Crystal; Space group; Method; Result
C14H12CoF2O6; P2_1/c, monoclinic; r2SCAN+rVV10; "mean Bader basin volume (Co) 9.1 Å³; mean Bader basin volume (H) 5.2 Å³; mean Bader basin volume (C) 9.7 Å³; mean Bader basin volume (O) 15.0 Å³; mean Bader basin volume (F) 16.5 Å³"
KSrYWO6; F-43m; r²SCAN; "mean Bader basin volume (K) 17.0 Å³; mean Bader basin volume (Sr) 17.9 Å³; mean Bader basin volume (Y) 11.8 Å³; mean Bader basin volume (W) 8.4 Å³; mean Bader basin volume (O) 14.4 Å³"
BrHK2O; P2_1/m, monoclinic; r²SCAN; "mean Bader basin volume (K) 21.7 Å³; mean Bader basin volume (O) 21.2 Å³; mean Bader basin volume (H) 3.9 Å³; mean Bader basin volume (Br) 46.0 Å³"
CaCl6PbRb2; P2_1/c, monoclinic; r2SCAN+rVV10; "mean Bader basin volume (Rb) 28.4 Å³; mean Bader basin volume (Ca) 13.0 Å³; mean Bader basin volume (Pb) 23.6 Å³; mean Bader basin volume (Cl) 35.6 Å³"